| Crystal | Symmetry | Theory | 3d-projected electron count per Zn site in the occupied bands | Occupied Zn 3d band centre relative to the VBM [eV] | 3p-projected electron count per Al site in the occupied bands | Occupied Al 3p band centre relative to the VBM [eV] | 2p-projected electron count per B site in the occupied bands | Occupied B 2p band centre relative to the VBM [eV] |
|---|---|---|---|---|---|---|---|---|
| Al2ZnB28 | P1, no. 1 | DFT-r2SCAN | 10 | -7.56 | 1.3 | -7.82 | 2.4 | -5.00 |